First-principles data

| compound | space group | system | method | zero-phonon line for electron capture in charge state +1 [eV] | reorganization energy for electron capture by the q = +1 defect [eV] | avg. phonon energy (e⁻ capture at q = +1) [meV] | lower-bound estimate of the Huang–Rhys parameter S for electron trapping in charge state +1 | classical barrier for electron capture by multiphonon emission at a center of charge +1 [eV] | peak photon energy emitted if electron capture by the +1 charge state is radiative [eV] |
|---|---|---|---|---|---|---|---|---|---|
| monoclinic Zn2Sn2AsP3 | C2 | As vacancy defect (Vac_As) | r2SCAN with HSE06 band edges | 0.81 | 0.14 | 26 | 5.5 | 0.77 | 0.66 |